DFT results

Calculations on BaCd (Pm-3m) (r2SCAN structure) with r2SCAN + Boltzmann transport with a constant mean free path (remark: not checked against measurements) yield a transverse orbital magnetoresistance Δρ/ρ (averaged over three axes, with field times mean free path at 100 T nm) of 0.39 %, a transverse orbital magnetoresistance Δρ/ρ (averaged over three axes, with field times mean free path at 1000 T nm) of 24 %, a longitudinal orbital magnetoresistance Δρ/ρ (averaged over three axes, with field times mean free path at 100 T nm) of 0.041 % and a longitudinal orbital magnetoresistance Δρ/ρ (averaged over three axes, with field times mean free path at 1000 T nm) of 1.5 %.

With PBEsol ΔSCF on r2SCAN+rVV10 geometries, we obtain for a C atom (in C3H5O; bonded to O and C, and to Si and Ni of the surface) of reacted EtCOOH (split into C3H5O (on Ni and Si) and OH (on Si)) on bare NiSi(010), in the setting Pnma, whose b is the shortest axis (coverage 0.89 per nm²) (remark: its lab check passed, but had no case like this; the thin slab distorts; the surface is metastable, as it has a lower form; other products may be lower) a core-level C 1s binding energy (from the Fermi level, calibrated to one measured line) of 284.48 eV.

With ωB97M-V//ωB97X-D3(BJ), we obtain for the fragmentation of gaseous SnF3(NH2)⁺ to SnF2(NH2)⁺ and a neutral F atom (remark: not checked against measurements; a structure keeps a stray imaginary mode) a dissociation energy at 0 K of 2.93 eV.

With PBEsol on HSE06 geometries, we obtain for a zinc–silicon defect pair (Zn_Ga–Si_Ga) in InGaZnO4 (P2/m, #10) (Ga and Zn ordered in rows, charge +1, spin 1/2, about C1 symmetry, nucleus: In with 6 O at 2.16 to 2.23 Å, 4.63 Å from the atom with the most spin) (remark: the isotropic part lacks core polarization) an isotropic ¹¹⁵In hyperfine coupling a of -24.9 MHz and an axial ¹¹⁵In hyperfine coupling b (A∥ = a + 2b) of 0.59 MHz.

Calculations on an O atom (neighbours Ga at 1.87 Å (which has 4 O), Ga at 1.88 Å (4 O), Zn at 2.01 Å (5 O); H at 2.16 Å; 2.16 Å from the defect) at interstitial H (charge 0; as H on metal; nearest metals Zn at 1.9 Å, Ga at 1.9 Å, Ga at 2.2 Å, Ga at 2.9 Å and Zn at 2.9 Å) in amorphous gallium zinc oxide with an atomic Ga:Zn ratio of 5:1 with HSE06 on r2SCAN geometries (remark: a learned potential made the glass; this form is never the stable one in HSE06) yield a net s spin on the atom (in its PAW sphere) of 0.003 electrons and a net p spin on the atom (in its PAW sphere) of 0.079 electrons.

Calculations on an O atom (bonded to 2 Al at 1.70 to 1.80 Å and 1 Mo at 2.37 Å; 2.4 Å into the amorphous Al2O3 from the electrode's outer plane) in a stack of amorphous Al2O3 sandwiched between two Mo(110) electrodes with PBEsol ΔSCF on r2SCAN geometries (remark: atoms' shifts narrowly missed their lab check; one small model of the interface; the stack has a lower, rebuilt form; the shift's zero is unsure by a few tenths of an eV) yield a core-level O 1s binding-energy shift (relative to the mean line 3 to 5.5 Å from the metal in the amorphous Al2O3) of -0.75 eV, an initial-state part of the O 1s shift (relative to the mean line 3 to 5.5 Å from the metal in the amorphous Al2O3) of -0.26 eV and a final-state (screening) part of the O 1s shift (relative to the mean line 3 to 5.5 Å from the metal in the amorphous Al2O3) of -0.49 eV.

With CCSD(T)//ωB97X-D3(BJ), we obtain for the gas-phase electron-impact dissociative ionization e + WS3 → WS2⁺ + S + 2e (remark: not checked against measurements; some of this molecule's thresholds have a large triples correction) a thermochemical threshold energy at 0 K of 12.74 eV.

With r2SCAN on r2SCAN+rVV10 geometries, we obtain for a freestanding (110)-oriented HfO2 thin film 16 cation layers thick, cut from the ferroelectric orthorhombic Pca2_1 phase (polar axis: c, adsorbates: none) (remark: not checked against measurements) a surface energy (mean of both faces) of 1.83 J/m2, an energy relative to the bulk monoclinic (P21/c) phase of 321.5 meV per cation, an energy of the crystal that it was cut from relative to the bulk monoclinic (P21/c) phase of 61.7 meV per cation and a magnitude of the difference between its faces' vacuum levels of 0.01 eV.

With DFT (r2SCAN), we obtain for the recoil ejection of Cl from the surface of Cl-modified H-Si(111) (originally one H on each top Si, 0.9 Cl/nm² in place of H) (Cl recoil perpendicular to and away from the surface, outermost site, 1 Cl–Si surface bond, cell area 1.15 nm², 0 K) (remark: this method missed its lab check on differences between elements' cohesive energies) a frozen-atom removal energy (to take neutral Cl far away with every atom frozen) of 4.16 eV.

Calculations on gaseous SiCpCl⁺ (doublet, cation of: chloro(cyclopentadienyl)silicon) with ωB97X-D3(BJ) yield a zero-point energy of 2.366 eV.

With transition-state theory on r2SCAN+rVV10, we obtain for the etch step (*O)2SiF2 + HCl(g) → (*O)SiClF2 + *OH (HCl breaking the Si-O back bond; once the site has reacted with 1 HF) on OH-terminated α-cristobalite SiO2(101) (4.9 single silanols/nm²) (simulation cell with a 1.63 nm² cross-section parallel to the surface) (remark: this method missed its lab check on barriers) a log10 of the rate of crossing the barrier in s⁻¹ (from the gas at 1 Torr, per free site, 25 °C) of -16.7, a log10 of the rate of crossing the barrier in s⁻¹ (from the gas at 1 Torr, per free site, 250 °C) of -8.6, a log10 of the rate of crossing the barrier in s⁻¹ (from the gas at 1 Torr, per free site, 600 °C) of -4.2, a log10 of the rate constant of crossing the barrier in s⁻¹ (from the adsorbed state, 25 °C) of -14.7, a log10 of the rate constant of crossing the barrier in s⁻¹ (from the adsorbed state, 250 °C) of -3.3 and a log10 of the rate constant of crossing the barrier in s⁻¹ (from the adsorbed state, 600 °C) of 2.7.

Calculations on gaseous CoCp(CO) (name: carbonyl(cyclopentadienyl)cobalt) with CCSD(T)//ωB97X-D3(BJ) (remark: a ground state's spin is unsure) yield an adiabatic ionization energy of 7.42 eV.

Calculations on the reaction Al(PMe3)* + 3 F* → AlF3(PMe3)(g) at the added Al atom (originally bonded to 5 F) on α-AlF3(01-12) with one added AlF3 unit (1.92 nm² cell) with ωB97M-V//r2SCAN+rVV10 (remark: not checked against measurements; a state may be metastable) yield a desorption energy of the etch product of 2.70 eV.

Calculations on an O atom (bonded to 2 In and 2 Zn; 3.11 Å from the defect) at interstitial H (charge +1; as a hydroxyl; nearest metals Zn at 2.5 Å, Zn at 2.6 Å, In at 2.8 Å, Zn at 2.8 Å and Zn at 2.9 Å) in amorphous In-Ga-Zn-O (In:Ga:Zn = 1:1:2) with DFT (r2SCAN) (remark: not checked against measurements; a learned potential made the glass; without the cell's charged background, about 0.2 eV higher per unit of positive charge; with the core hole its sign may differ) yield an initial-state O 1s binding-energy shift (relative to its element's mean in the defect-free film) of 0.29 eV and an initial-state O 1s binding-energy shift (relative to the same atom without the defect) of 0.17 eV.

With RPBE//rev-vdW-DF2, we obtain for *CH3CHC(O)CCHCHC + *O → *CH3CC(O)CCHCHC + *OH on Ir(111) (remark: not checked against measurements) a reaction energy (each species adsorbed separately) of 0.15 eV.

Calculations on the reaction CH3C(O)NC* → CH3CO* + CN* on Rh(111) with optB88-vdW//rev-vdW-DF2 (remark: not checked against measurements) yield a reaction energy (each species adsorbed separately) of 0.35 eV.

With DFT (r2SCAN), we obtain for planar-constrained hexagonal h-GaN with 8.33% of the cations replaced by Sr and 8.33% by Sn (zero pressure, one Ga40Sr4Sn4N48 SQS) (remark: not checked against measurements) a lattice constant a of 3.417 Å and a lattice constant c of 4.804 Å.

With r2SCAN+rVV10//rev-vdW-DF2, we obtain for the dissociation of adsorbed SiH2I into adsorbed SiH2 and I on Mo/Si-terminated tetragonal MoSi2(110) (remark: not checked against measurements) a reaction energy (each species adsorbed separately) of -0.54 eV.

With r2SCAN on r2SCAN+rVV10 geometries, we obtain for a freestanding (110)-oriented Hf0.5Zr0.5O2 thin film 8 cation layers thick, cut from the ferroelectric orthorhombic Pca2_1 phase (polarization along c, alternating Hf and Zr planes, 1 O per 37 Å² cell on each surface replaced by 2 F each) (remark: not checked against measurements) a surface energy (mean of both faces, relative to the crystal and free HF and H2O at 0 K) of 0.34 J/m2, an energy relative to the bulk monoclinic (P21/c) phase and free HF and H2O at 0 K of 151.8 meV per cation, an energy of the crystal that it was cut from relative to the bulk monoclinic (P21/c) phase of 55.3 meV per cation, an energy change from the bare film (per O replaced by 2 F, taking up HF and giving off H2O, negative if favorable) of -3.186 eV and a magnitude of the difference between its faces' vacuum levels of 0.00 eV.

With transition-state theory on ωB97M-V//r2SCAN+rVV10, we obtain for the reaction C2H5O* + H* → EtOH at a full inhibitor layer of ethanol (bound by EtOH + OH* → C2H5O* + H2O; 5.4 per nm²) on amorphous Al2O3 with 7.2 OH/nm² (cell footprint 1.11 nm²) (remark: r2SCAN+rVV10 missed its lab check on layers' densities and losses; one patch of a glass that a learned potential made; the loss may only thin the layer; the slab has a lower form) a log10 of the net rate per site in s⁻¹, ignoring competing reactions (150 °C) of 7.3, a log10 of the net rate per site in s⁻¹, ignoring competing reactions (250 °C) of 9.1, a log10 of the net rate per site in s⁻¹, ignoring competing reactions (350 °C) of 10.1 and a log10 of the net rate per site in s⁻¹, ignoring competing reactions (450 °C) of 10.6.

Calculations on a free-standing (011) film of 8 cation layers cut from polar orthorhombic (Pca21) ZrO2 (polar axis c, with 1 × (F⁻ added on the positive face and O replaced by F on the negative face) per 38 Å² cell) with PBEsol on r2SCAN+rVV10 geometries (remark: not checked against measurements) yield a surface energy (mean of both faces, relative to the crystal and free HF and H2O at 0 K) of 0.85 J/m2, an energy relative to the bulk monoclinic (P21/c) phase and free HF and H2O at 0 K of 302.1 meV per cation, an energy of the crystal that it was cut from relative to the bulk monoclinic (P21/c) phase of 52.3 meV per cation and a vacuum level at the polarization's positive face minus that at its negative face of 1.83 eV.

With r2SCAN-D4//ωB97X-D3(BJ), we obtain for the gas-phase dissociation NsBu2 → CH3CH2CH(CH3)N + CH3CHCH2CH3 (parent molecule: di-sec-butylaminyl radical) (remark: not checked against measurements) a bond dissociation energy at 0 K of 2.92 eV.

With HSE06 on r2SCAN+rVV10 geometries, we obtain for NaCl-type AlN with 25% Zn and 8.33% W substitution on the cation sublattice (zero pressure, one Al32Zn12W4N48 SQS) (remark: the same calculation in r2SCAN+rVV10 missed its lab check) an energy relative to the wurtzite phase of 301.2 meV per formula unit.

Calculations on the (10-11) surface of WAl5 (P6322) (outer planes as cut: Al/Al/Al/Al at depths of 0.0/0.3/0.7/1.0 Å) with optB88-vdW//rev-vdW-DF2 (remark: not checked against measurements) yield a surface energy (at mid-range chemical potentials) of 1.37 J/m2.